* gaseous Ir(PF3)3, name: tris(trifluorophosphine)iridium: B2GP-PLYP-D3(BJ)//ωB97X-D3(BJ) (remark: not checked against measurements) vertical ionization energy 8.26 eV, IE_ad 7.47 eV, E(neutral) − E(anion) with both at the neutral equilibrium geometry 2.44 eV, electron affinity (adiabatic) 3.42 eV, VDE of the anion 4.52 eV
* gaseous SnCl3(NH2), name: amidotrichlorotin: B2GP-PLYP-D3(BJ)//ωB97X-D3(BJ) (remark: not checked against measurements) vertical ionization energy 10.69 eV, IE_ad 9.68 eV, E(neutral) − E(anion) with both at the neutral equilibrium geometry 0.72 eV, electron affinity (adiabatic) 2.02 eV, VDE of the anion 3.52 eV
* gaseous NiPr2, name: diisopropylaminyl radical: CCSD(T)//ωB97X-D3(BJ) (remark: not checked against measurements; spin-contaminated) vertical ionization energy 8.81 eV
* gaseous SnCp, name: (cyclopentadienyl)tin: ωB97M-V//ωB97X-D3(BJ) (remark: not checked against measurements) vertical ionization energy 5.83 eV, IE_ad 5.10 eV, E(neutral) − E(anion) with both at the neutral equilibrium geometry 0.34 eV, EA (adiabatic, to the rearranged anion) 0.80 eV, vertical detachment energy of the isomerized anion 1.23 eV
* gaseous C2H3Cl, name: chloroethylene: r2SCAN-D4//ωB97X-D3(BJ) (remark: this method's mean absolute error is over its lab check's limit) vertical ionization energy 9.86 eV
* gaseous AuMe(PF3), name: methyl(trifluorophosphine)gold: ωB97M-V//ωB97X-D3(BJ) (remark: not checked against measurements) vertical ionization energy 9.41 eV, IE_ad 8.98 eV, electron affinity (adiabatic) 0.45 eV, VDE of the anion 3.04 eV
* gaseous AlH3(PMe3), name: trihydrido(trimethylphosphine)aluminium: ωB97M-V//ωB97X-D3(BJ) (remark: not checked against measurements) vertical ionization energy 9.66 eV, adiabatic IP (cation fragments into a weakly bound complex) 7.86 eV
* gaseous TaF2(NH2), name: amidodifluorotantalum: PBE0-D3(BJ)//ωB97X-D3(BJ) (remark: not checked against measurements) vertical ionization energy 7.10 eV, IE_ad 7.01 eV, electron affinity (adiabatic) 0.61 eV, VDE of the anion 0.82 eV
* gaseous WPhCl5, name: pentachloro(phenyl)tungsten: r2SCAN-D4//ωB97X-D3(BJ) (remark: not checked against measurements) vertical ionization energy 8.88 eV, IE_ad 8.48 eV, E(neutral) − E(anion) with both at the neutral equilibrium geometry 3.36 eV, electron affinity (adiabatic) 3.65 eV, VDE of the anion 3.71 eV
* gaseous MoOCl(OtBu), name: (tert-butoxo)chlorooxomolybdenum: B2GP-PLYP-D3(BJ)//ωB97X-D3(BJ) (remark: not checked against measurements) vertical ionization energy 8.05 eV, IE_ad 7.62 eV, E(neutral) − E(anion) with both at the neutral equilibrium geometry 1.28 eV, electron affinity (adiabatic) 1.46 eV, VDE of the anion 1.60 eV
* gaseous SiPh(OMe)3, name: trimethoxy(phenyl)silane: ωB97M-V//ωB97X-D3(BJ) (remark: not checked against measurements) vertical ionization energy 9.13 eV, IE_ad 8.69 eV
* gaseous Al(nPr)Cl2, name: dichloro(propyl)aluminium: r2SCAN-D4//ωB97X-D3(BJ) (remark: this method's mean absolute error is over its lab check's limit) vertical ionization energy 9.90 eV